compound, case, theory, remark, "log10 of the rate constant of crossing the barrier in s⁻¹ (from the adsorbed state, 400 °C)", "log10 of the rate constant of crossing the barrier in s⁻¹ (from the adsorbed state, 550 °C)", "log10 of the rate constant of crossing the barrier in s⁻¹ (from the adsorbed state, 700 °C)"
pristine GaAs(001) c(4×4)β, "reaction AsH2C(CH3)3(g) → AsHC(CH3)3* + H* (dissociative adsorption) at the two atoms of one dimer (bare As and bare As), the dimer is the middle one of its block, 1.28 nm² cell", transition-state theory on HSE06-D3(BJ)//r2SCAN+rVV10, r2SCAN+rVV10 missed its lab check on barriers, -0.1, 2.3, 3.9